DFT results

CaLaMg4Ir2 [Amm2] by r2SCAN → shear modulus 29.1 GPa, Young's modulus 75.3 GPa, Poisson ratio 0.29, density 6.08 g/cm³, hydrostatic bulk modulus 60.7 GPa, universal anisotropy index 0.40
LaSc2Ga2 [I4/mmm] by r2SCAN → shear modulus 37.0 GPa, Young's modulus 93.5 GPa, Poisson ratio 0.26, density 5.04 g/cm³, hydrostatic bulk modulus 65.8 GPa, universal anisotropy index 0.97
ScVCu4Zn2 [P4/mmm] by r2SCAN → shear modulus 51.7 GPa, Young's modulus 136 GPa, Poisson ratio 0.32, density 7.41 g/cm³, hydrostatic bulk modulus 123 GPa, universal anisotropy index 3.1
ScZr2Ir2 [Cmcm] by r2SCAN → shear modulus 65.0 GPa, Young's modulus 171 GPa, Poisson ratio 0.32, density 11.1 g/cm³, hydrostatic bulk modulus 157 GPa, universal anisotropy index 0.07
GdTi6Sn4 [R-3m] by r2SCAN → shear modulus 55.9 GPa, Young's modulus 142 GPa, Poisson ratio 0.27, density 6.82 g/cm³, hydrostatic bulk modulus 100 GPa, universal anisotropy index 0.73
MgZn2TeO6 [C2/c] by r2SCAN → shear modulus 35.6 GPa, Young's modulus 95.3 GPa, Poisson ratio 0.34, density 5.02 g/cm³, hydrostatic bulk modulus 79.8 GPa, universal anisotropy index 2.2
Mg3Ni4Al [P4/mmm] by r2SCAN → shear modulus 57.7 GPa, Young's modulus 147 GPa, Poisson ratio 0.28, density 5.26 g/cm³, hydrostatic bulk modulus 110 GPa, universal anisotropy index 1.8
ZrNiPtZn [I-4m2] by r2SCAN → shear modulus 42.7 GPa, Young's modulus 118 GPa, Poisson ratio 0.38, density 11.2 g/cm³, hydrostatic bulk modulus 163 GPa, universal anisotropy index 2.8
CsInBr3 [P-1] by r2SCAN+rVV10 → shear modulus 4.2 GPa, Young's modulus 11.1 GPa, Poisson ratio 0.32, density 3.94 g/cm³, hydrostatic bulk modulus 8.9 GPa, universal anisotropy index 2.1
W2CoP3 [C2/m] by r2SCAN → shear modulus 109 GPa, Young's modulus 278 GPa, Poisson ratio 0.27, density 10.4 g/cm³, hydrostatic bulk modulus 199 GPa, universal anisotropy index 0.76
YScAg6 [C2/m] by r2SCAN → shear modulus 28.7 GPa, Young's modulus 78.0 GPa, Poisson ratio 0.36, density 8.48 g/cm³, hydrostatic bulk modulus 90.8 GPa, universal anisotropy index 1.4
BaMgPt2Zn [I-4m2] by r2SCAN → shear modulus 28.7 GPa, Young's modulus 76.7 GPa, Poisson ratio 0.34, density 9.47 g/cm³, hydrostatic bulk modulus 78.3 GPa, universal anisotropy index 0.24
hafnium metal (Hf) [P63/mmc] by r2SCAN → shear modulus 55.5 GPa, Young's modulus 143 GPa, Poisson ratio 0.28, density 13.2 g/cm³, hydrostatic bulk modulus 110 GPa, universal anisotropy index 0.13; vs experiment: Hf (hcp, P63/mmc): shear modulus = 56 GPa (polycrystal, 298 K), Young's modulus = 138 GPa (294 K), Poisson's ratio = 0.26, density = 13.2 g/cm³, bulk modulus = 109 GPa (polycrystal, 298 K)
Ca3Ag7Zn2 [R-3m] by r2SCAN → shear modulus 17.9 GPa, Young's modulus 49.5 GPa, Poisson ratio 0.38, density 6.75 g/cm³, hydrostatic bulk modulus 67.7 GPa, universal anisotropy index 0.73
Pd8Pt2Bi [C2/m] by r2SCAN → shear modulus 39.7 GPa, Young's modulus 111 GPa, Poisson ratio 0.40, density 13.9 g/cm³, hydrostatic bulk modulus 182 GPa, universal anisotropy index 2.3
ZrNi4Ru [F-43m] by r2SCAN → shear modulus 98.5 GPa, Young's modulus 254 GPa, Poisson ratio 0.29, density 9.35 g/cm³, hydrostatic bulk modulus 202 GPa, universal anisotropy index 0.05
La3Se2S [Immm] by r2SCAN+rVV10 → shear modulus 36.8 GPa, Young's modulus 95.5 GPa, Poisson ratio 0.30, density 6.19 g/cm³, hydrostatic bulk modulus 79.2 GPa, universal anisotropy index 3.3
La8ZnIn2 [C2/m] by r2SCAN → shear modulus 12.2 GPa, Young's modulus 32.8 GPa, Poisson ratio 0.34, density 6.52 g/cm³, hydrostatic bulk modulus 34.1 GPa, universal anisotropy index 0.96
TaNbMo2 [Fm-3m] by r2SCAN → shear modulus 78.7 GPa, Young's modulus 212 GPa, Poisson ratio 0.35, density 11.6 g/cm³, hydrostatic bulk modulus 235 GPa, universal anisotropy index 0.67
La4ZrAs5 [I4] by r2SCAN+rVV10 → shear modulus 47.7 GPa, Young's modulus 119 GPa, Poisson ratio 0.24, density 6.24 g/cm³, hydrostatic bulk modulus 77.1 GPa, universal anisotropy index 0.91
Sc3PSe2 [Immm] by r2SCAN → shear modulus 57.6 GPa, Young's modulus 142 GPa, Poisson ratio 0.24, density 4.51 g/cm³, hydrostatic bulk modulus 89.2 GPa, universal anisotropy index 0.50
ZrNiP [P-6m2] by r2SCAN → shear modulus 103 GPa, Young's modulus 260 GPa, Poisson ratio 0.26, density 6.80 g/cm³, hydrostatic bulk modulus 180 GPa, universal anisotropy index 0.12
Sr2Al2Ge3 [C2/m] by r2SCAN → shear modulus 32.6 GPa, Young's modulus 80.7 GPa, Poisson ratio 0.24, density 4.23 g/cm³, hydrostatic bulk modulus 51.3 GPa, universal anisotropy index 0.33
RhIr(BO3)2 [R-3] by r2SCAN → shear modulus 114 GPa, Young's modulus 294 GPa, Poisson ratio 0.29, density 7.52 g/cm³, hydrostatic bulk modulus 223 GPa, universal anisotropy index 1.3